Computed values

- Zr8Co4SnSb3 (Cm): DFT-r2SCAN calculated band gap 0.00 eV
- orthorhombic MnTaTi (Imma, no. 74): SevenNet-l3i5 (machine-learned potential) shear modulus (Hill average) 53.37 GPa, Young's modulus (Hill average) 146.9 GPa, Poisson's ratio (Hill average) 0.377, longitudinal speed of sound in a polycrystal 5.075 km/s, transverse speed of sound in a polycrystal 2.257 km/s, elastic Debye temperature 307.5 K